First-principles data

r²SCAN ΔSCF on r²SCAN+rVV10 geometries gives a surface Ir atom (bonded to 9 Ir, and to N of the adsorbate; 1.2 Å below the adsorbate-free surface's top heavy atom) beside intact adsorbed NH on Ir(111), with a quarter layer of O in fcc hollows (2×2) (coverage 0.98 per nm²) a core-level Ir 4f7/2 binding energy (from the Fermi level, calibrated to one measured line) of 60.49 eV, a core-level Ir 4f7/2 binding-energy shift (relative to the substrate's own line) of -0.32 eV, an initial-state part of the Ir 4f7/2 shift (relative to the substrate's own line) of -0.40 eV and a final-state (screening) part of the Ir 4f7/2 shift (relative to the substrate's own line) of 0.08 eV.